With HSE06 on r2SCAN+rVV10 geometries, we obtain for orthorhombic Pca2₁ HfO<sub>2</sub> ((001) orientation, 0% biaxial strain, uniform P reversal, polar ↔ spacer layer exchange) (remark: not checked against measurements) an energy barrier for polarization reversal of 83.2 meV per formula unit.

With r2SCAN+rVV10, we obtain for the reaction Si-O + HF → Si-F + H-O of one molecule with one Si-O bond in Si<sub>4</sub>O<sub>5</sub>N<sub>2</sub> in non-crystalline form (a single typical 1.59 Å bond between the attacked Si (bound to 4 O) and the leaving O (bound to 2 Si, bond angle 128°)) (remark: a learned potential made the glass; the attacked bond doesn't fully break; a higher saddle may lie on the way) a ΔE<sub>ZPE</sub> at the TS (vs. free gas + empty glass) of 0.01 eV.

With DFT (r2SCAN), we obtain for SnNi<sub>4</sub>Lu (F-43m, No. 216) (r2SCAN lattice parameters and atomic positions) a ballistic conductance per unit area across the (001) plane of 0.455 ×10¹⁵ S/m², a ballistic conductance per unit area across the (110) plane of 0.481 ×10¹⁵ S/m² and a ballistic conductance per unit area across the (111) plane of 0.489 ×10¹⁵ S/m².

With r2SCAN+rVV10, we obtain for AlN (wurtzite, overall cation-site occupancy: Mg 12.5%, Hf 12.5%, dopants only in every other basal plane) (variable-cell relaxation to zero stress, Al<sub>36</sub>Mg<sub>6</sub>Hf<sub>6</sub>N<sub>48</sub> supercell) an ε<sub>⊥</sub>(0) relative to c at fixed strain of 8.75 and an ε<sub>33</sub>^S (static) of 10.38.

Calculations on CsCl-type InLa (Pm-3m, No. 221) (r2SCAN lattice parameters and atomic positions) with hybrid DFT (HSE06) (remark: the lattice has imaginary phonons at 295 K in one or more functionals) yield an average Fermi velocity of 7.89 ×10⁵ m/s.

With ωB97M-V//ωB97X-D3(BJ), we obtain for the gas-phase dissociative electron attachment e⁻ + SiCl3(dmp) → SiCl3⁻ + dmp (dmp: 3-dimethylaminopropyl) (remark: not checked against measurements) a minimum energy thermochemically required for the reaction at 0 K of 1.01 eV.

Calculations on polar o-HfO<sub>2</sub> with 6.25% of the cations replaced by Al and 1.56% of the O sites left vacant as compensation ((001)-oriented film at +2% epitaxial strain, biaxial, one Hf<sub>30</sub>Al<sub>2</sub>O<sub>63</sub> special quasirandom structure, uniform switching through the Pbcm phase, oxygen ions passing through the cation planes) with DFT-LDA (remark: not checked against measurements) yield an energy barrier for polarization reversal of 161.5 meV per formula unit, a relative energy of the reversed state (initial state = 0, dopants not redistributed) of 11.8 meV per formula unit and a spontaneous polarization P<sub>s</sub> (half the switched charge along c) of 72.9 μC/cm2.

With B2GP-PLYP-D3(BJ)//ωB97X-D3(BJ), we obtain for the electron-induced loss of a singly charged hydrogen cation from gas-phase CH<sub>2</sub>Cl leaving neutral CHCl and 2 free electrons (remark: not checked against measurements; a ground state's spin is unsure) a minimum energy thermochemically required for the reaction at 0 K of 17.96 eV.

Calculations on a N–H defect pair (N<sub>i</sub>–H<sub>i</sub>) in AlN (charge +1, spin 1/2, about C1 symmetry, nucleus: N with 4 Al at 1.85 to 1.90 Å, 2.77 Å from the atom with the most spin) with hybrid DFT (HSE06) yield a ¹⁴N isotropic hyperfine coupling constant of 3.87 MHz, a ¹⁴N anisotropic hyperfine constant b (A∥ = a + 2b) of 1.38 MHz, a quadrupolar coupling constant C<sub>Q</sub> for nitrogen-14 of -0.45 MHz, an electric field gradient asymmetry parameter of 0.42, an atomic spin population (Voronoi partitioning) of 0.023 electrons and a l = 0 projected spin population in the atom's PAW sphere of 0.002 electrons.

With rev-vdW-DF2, we obtain for the reaction SiO* → O* + Si* on Ru(0001) precovered with 15.7 Si per nm² (1.02 nm² cell) (remark: not checked against measurements; the layer is metastable) an energy of reaction with all species adsorbed separately of 0.27 eV.

With r2SCAN+rVV10, we obtain for the reaction Si-C + H2 → Si-H + H-C of one molecule with one Si-C bond in amorphous SiOCN with 11% H (modelled as Si40O40N18C10H14) (at one 1.83 Å bond picked as typical, with the attacked Si bonded to 1 O, 1 N and 2 C, and the leaving C to 4 Si at angles of 105°, 107° and 117° to the bond) (remark: not checked against measurements; the glass is a bond-switching model) a reactant complex energy with respect to the isolated molecule and the empty glass of -0.14 eV.

With RPBE//rev-vdW-DF2, we obtain for adsorbed CCN on Si-terminated tetragonal MoSi<sub>2</sub>(112) (remark: the same calculation in rev-vdW-DF2 missed its lab check) a formation energy relative to CH<sub>4</sub>(g), NH<sub>3</sub>(g) and H<sub>2</sub>(g) of 4.28 eV.

Calculations on wurtzite-type AlN with beryllium substituted on 8.33% and germanium on 8.33% of the cation sites (σ = 0, single SQS configuration, Al<sub>40</sub>Be<sub>4</sub>Ge<sub>4</sub>N<sub>48</sub>) with r2SCAN+rVV10 yield a theoretical density of 3.520 g/cc, an effective polar phonon frequency perpendicular to the c axis of 654 1/cm and a c-axis effective polar phonon wavenumber of 602 1/cm.

With PBE0-D3(BJ) on r2SCAN+rVV10 geometries, we obtain for one He atom in low-density non-crystalline SiO<sub>2</sub> (closest guest–host pair He···O at 2.44 Å, in one cell's bottleneck, bounded by a ring of 8 Si plus 8 O and centred 2.31 Å from the nearest atom of the glass without the guest) (remark: not checked against measurements; the glass is a bond-switching model) an activation energy of permeability (peak of the lowest-barrier path across the glass, gas-phase reference) of 0.11 eV and an energy barrier for diffusion along the easiest path through the glass (highest point minus lowest-energy site) of 0.17 eV.

With PBEsol ΔSCF on r2SCAN+rVV10 geometries, we obtain for a Si atom (in H7NSi3; bonded to 3 H and N) of reacted trisilylamine (split into H7NSi3 (on Ni and Si), H (on Si) and H (on Ni)) on bare (010) surface of NiSi (space group Pnma, b < a and b < c) (surface coverage 0.89 nm⁻²) (remark: not checked against measurements; the thin slab distorts; the surface is metastable, as it has a lower form; other products may be lower) a ΔE<sub>B</sub>(Si 2p3/2) relative to Si bound to 3 H and N in gaseous SiH<sub>3</sub>(NSi<sub>2</sub>H<sub>6</sub>), after adding the work function Φ of the adsorbate-free surface of -1.23 eV.

With ωB97X-D3(BJ), we obtain for the gas-phase protolysis CuCl + HN(CH3)2 → Cu(N(CH3)2) + HCl a d(Cu-Cl) for the reacting bond of reactant 1 of 2.08 angstrom, a Mayer bond order of the reacting Cu-Cl bond in the first reactant of 0.94, a Hirshfeld charge q_Cu in reactant 1 of 0.42 e, a length of the reacting H–N bond in the second reactant of 1.01 angstrom and a Mayer bond order in reactant 2 of the H–N bond involved in the reaction of 0.98.